crystal & space group & case & theory & result \\
\hline
KNa$_{3}$C$_{4}$N$_{4}$ & Pm & - & DFT-PBEsol & m$_{e}$* 1.91 m_0 \\
InGa$_{3}$Al$_{2}$Sb$_{6}$ & Pmm2 & - & DFT-PBEsol & G$_{VRH}$ 28.29 GPa; E$_{Hill}$ 71.58 GPa; Poisson's ratio (Hill) 0.265; empirically estimated Vickers hardness 4.272 GPa; polycrystalline longitudinal sound velocity 4.140 km/s \\
AgTi & Cmme & in the unit cell of MgTi & DFT (LDA) & mean density of states in a window of roughly ±0.2 eV centred on E$_{F}$ 0.870 states/eV per atom; Fermi velocity averaged over the Fermi surface 2.241 10⁵ m/s \\
Nb$_{6}$W & C2/m & - & DFT-PBEsol & volume per atom 17.2 A^3/atom \\
TiAs2S6 & R3 & -0.75% biaxial strain in the (0001) plane & r2SCANh+SOC & calculated E$_{g}$ (direct) 2.181 eV \\
ordered AgBr$_{0.5}$Cl$_{1.5}$ & Pm & - & r2SCAN+D3(BJ) & mean density of states in a window of roughly ±0.4 eV centred on E$_{F}$ 0.643 states/eV per atom \\
MgZn$_{2}$O$_{3}$ & I-4m2 & pressurized to 6 GPa & DFT-r2SCAN & lattice parameter a 3.199 Å; c-axis lattice parameter 13.36 Å; ρ$_{calc}$ 4.936 g/cc; average nearest-neighbor distance 1.944 Å; shortest bond length from Zn to its first coordination sphere 1.954 Å; d$_{max}$ from Zn to its first coordination shell 1.956 Å \\
ordered HgS$_{0.4}$Te$_{0.6}$ & Imm2 & - & Stillinger-Weber (force field) & bulk elastic modulus 50 GPa \\